First-principles data

| Formula | Space group | System | Method | Result |
|---|---|---|---|---|
| rubidium palladium telluride (Rb2Pd3Te4) | Fddd, #70 | uniaxial strain ∥ [100]: +1% | PBE | lattice constant a 6.978 Å; lattice constant b 11.92 Å; lattice constant c 28.83 Å; density 5.542 g/cm³; mean distance to the nearest neighbour 2.940 Å; shortest distance from Te to its first shell of neighbours 2.647 Å |
| Ti-Ru-Ir-Al compound TiRuIrAl | P4mm, #99 | P = 6 GPa | PBEsol | lattice constant a 3.015 Å; lattice constant c 5.944 Å; density 11.32 g/cm³; mean distance to the nearest neighbour 2.580 Å; shortest distance from Ir to its first shell of neighbours 2.604 Å; longest distance from Ir to its first shell of neighbours 3.015 Å |
| YSi2NbO8 | I-4, #82 | ε_biax = -2.4% in the (001) plane | PBE | lattice constant a 4.656 Å; lattice constant c 11.05 Å; density 5.076 g/cm³; mean distance to the nearest neighbour 1.735 Å; shortest distance from O to its first shell of neighbours 1.657 Å; longest distance from O to its first shell of neighbours 1.667 Å |
| GeSiO4 | P2_1, #4 | - | PBE | lattice constant a 5.049 Å; lattice constant b 8.540 Å; lattice constant c 5.154 Å; density 2.824 g/cm³; β of the conventional cell 119.3 ° |
| yttrium scandium gallium nitride (YScGaN3) | P3m1, #156 | ε_biax = -1% in the (0001) plane | PBE | lattice constant a 3.235 Å; lattice constant c 7.815 Å; density 5.757 g/cm³; mean distance to the nearest neighbour 2.252 Å; shortest distance from Y to its first shell of neighbours 2.358 Å; longest distance from Y to its first shell of neighbours 2.360 Å |
| BAl3Sb4 | Pmm2, #25 | P = 1.5 GPa | PBEsol | lattice constant a 3.821 Å; lattice constant b 5.332 Å; lattice constant c 9.539 Å; density 4.945 g/cm³; mean distance to the nearest neighbour 2.523 Å; shortest distance from Sb to its first shell of neighbours 2.251 Å |
| IrNiGe2 | Pmn21 | +3% biaxial strain in the (001) plane | PBE | lattice constant a 3.741 Å; lattice constant b 5.550 Å; lattice constant c 5.929 Å; density 10.69 g/cm³; mean distance to the nearest neighbour 2.443 Å; shortest distance from Ir to its first shell of neighbours 2.445 Å |
| Li-La-Ag compound LiLaAg2 | P4/mmm, #123 | - | PBEsol | lattice constant a 5.195 Å; lattice constant c 3.308 Å; density 6.724 g/cm³; mean distance to the nearest neighbour 3.080 Å; shortest distance from La to its first shell of neighbours 3.080 Å; longest distance from La to its first shell of neighbours 3.674 Å |